Crystal & Symmetry & Method & Color coordinate L* & a* & CIE 1976 b* coordinate & C* (CIELAB color) \\
\hline
AlMg2Si2 & P-1 & r²SCAN & 79 & 0.00 & -5 & 5 \\
Ga3Zn4NiCa2 & P-4m2 & r²SCAN & 81 & -2 & 2 & 2 \\
Y3PtAg2 & P-3m1 & r²SCAN & 72 & -3 & 19 & 19 \\
Al2FeY6 & P-62m & r²SCAN & 71 & 8 & -5 & 9 \\
MnAcBaO4 & I4mm & r²SCAN+U & 35 & 4 & -8 & 9 \\
La4CTe2S & P2/m & r²SCAN+rVV10 & 53 & -1 & -7 & 7 \\
Au3Pd4Sc2 & C2/m & r²SCAN & 76 & -1 & 0.00 & 1 \\
Co2FeTi & P4/mmm & r²SCAN & 79 & 1 & -1 & 1 \\
ZrNi2Cu & Pmmn & r²SCAN & 79 & 2 & 0.00 & 2 \\
ZnPtCa & P6_3/mmc & r²SCAN & 78 & -5 & 2 & 6 \\
Zn3TiZr12 & P4/mmm & r²SCAN & 81 & 2 & 3 & 4 \\
Sc2HfGa6 & P6/mmm & r²SCAN & 77 & 1 & -2 & 2 \\
Ga3ZnLa & I4mm & r²SCAN & 82 & 2 & 0.00 & 2 \\
GaCuMgBa & R3m & r²SCAN & 74 & 8 & 7 & 11 \\
Al6Ga2Mn & P-62m & r²SCAN & 89 & 0.00 & -3 & 3 \\
AuPtHf & P4/nmm & r²SCAN & 71 & -1 & -6 & 6 \\